DFT results

Ti2PSb (P6_3/mmc, #194), -2% uniaxial strain parallel to [11-20]
functional: optB88-vdW
N(E) within ~0.2 eV of E_F: 0.401 states/eV per atom
strain-induced change in total energy: 3.248 meV/atom
uniaxial tensile stress (negative in compression): -2.745 GPa

V3Pd2Pt (P4/mmm, #123)
functional: MS-PBEl
atomic volume: 13.8 Å3/atom

AgBiTe2 (I-42d)
functional: PBEsol
minimum optical phonon frequency ω_min at the Γ point (imaginary modes negative): 19.13 cm-1

C12H4I4O2S4 (P-1, #2)
functional: rVV10
minimum optical phonon frequency ω_min at the Γ point (imaginary modes negative): 36.68 cm-1

Ca2MgNi4Al3 (P-4m2, #115), -0.8% uniaxial strain parallel to [001]
functional: PET-OMAD-S (machine-learned potential)
strain-induced change in total energy: 0.122 meV/atom
uniaxial tensile stress (negative in compression): -0.273 GPa

Cu2ScAlO4 (R-3m, #166)
functional: SevenNet-l3i5 (machine-learned potential)
E_f: -2.16 eV per atom

Al4GaP5 (I-4), on the lattice of Al4GaAs5
functional: r2SCAN
bulk modulus K: 54 GPa

AlO (P4_12_12, #92)
functional: r2SCAN
density ρ: 2.357 g/cm^3
mean nearest-neighbor separation: 1.772 Å
cell parameter a: 5.241 Å
cell parameter along the c axis: 8.821 Å
avg. NN distance at the Al site (3 neighbors): 1.809 Å

TaPb2 (Fddd, #70)
functional: SevenNet-l3i5 (machine-learned potential)
atomic volume: 24.9 Å3/atom

Pt7Ag (Fm-3m, #225)
functional: PBEsol
polycrystalline shear modulus in the Voigt-Reuss-Hill approximation: 81.40 GPa
Young's modulus (Voigt–Reuss–Hill average): 221.6 GPa
elastic tensor component C11: 343.9 GPa
elastic tensor component C12: 227.1 GPa
elastic tensor component C44: 101.7 GPa
isotropic Poisson ratio (VRH): 0.361

YTiMoIr2 (I-4m2, #119)
functional: vdW-DF-cx
theoretical band gap E_g: 0.00 eV

BaPtCdGa2 (I-4m2), -1.5% uniaxial strain along [110]
functional: r2SCAN
mean lateral strain ε_lat: 0.639 %

MnCd7SeTe7 (Pmm2)
functional: HSE06
E_f: -0.63 eV per atom

Mg2Sc6O (Fm-3m, #225)
functional: MS-B86bl
N(E) within ~0.2 eV of E_F: 0.991 states/eV per atom

Mg2Ni2Si3 (C2/m, #12), at p = 2 GPa
functional: r2SCAN
atomic volume: 13.7 Å3/atom

BaZnAlGa2 (Imm2, #44)
functional: r2SCAN
Debye temperature from elastic constants: 303.4 K